r2SCAN+U, harmonic predicts that tungsten dioxide (space group Pna21) has a r2SCAN+U frequency of the lowest zone-center optical mode (imaginary reported as negative) of 101 cm⁻¹, a highest zone-centre mode frequency from r²SCAN+U, neglecting LO–TO splitting of 850 cm⁻¹, a lowest vibrational frequency among modes that double the unit cell (r2SCAN with Hubbard U, negative for an unstable mode) of 60 cm⁻¹, a largest imaginary phonon frequency (r2SCAN+U, reported as negative, 0 if none) of 0 cm⁻¹, a maximum phonon frequency (r2SCAN+U) of 850 cm⁻¹ and a ⟨ω_ph⟩ (r2SCAN+U) of 407 cm⁻¹.
harmonic phonons (r2SCAN+U, with PBEsol+U's Born charges) predicts that NbVO4 (space group P21/c) has a r2SCAN+U frequency of the lowest zone-center optical mode (imaginary reported as negative) of 93 cm⁻¹, a highest zone-centre mode frequency from r²SCAN+U, neglecting LO–TO splitting of 811 cm⁻¹, a lowest vibrational frequency among modes that double the unit cell (r2SCAN with Hubbard U, negative for an unstable mode) of 54 cm⁻¹, a largest imaginary phonon frequency (r2SCAN+U, reported as negative, 0 if none) of 0 cm⁻¹, a maximum phonon frequency (r2SCAN+U) of 811 cm⁻¹ and a ⟨ω_ph⟩ (r2SCAN+U) of 375 cm⁻¹.
harmonic phonons (r2SCAN+U+rVV10, with PBEsol+U's Born charges) gives Fe9Si12B3O40NH8 (space group P1) a r2SCAN+U frequency of the lowest zone-center optical mode (imaginary reported as negative) of 37 cm⁻¹, a highest zone-centre mode frequency from r²SCAN+U, neglecting LO–TO splitting of 3831 cm⁻¹, a lowest vibrational frequency among modes that double the unit cell (r2SCAN with Hubbard U, negative for an unstable mode) of 6 cm⁻¹, a largest imaginary phonon frequency (r2SCAN+U, reported as negative, 0 if none) of 0 cm⁻¹, a maximum phonon frequency (r2SCAN+U) of 3831 cm⁻¹ and a ⟨ω_ph⟩ (r2SCAN+U) of 628 cm⁻¹.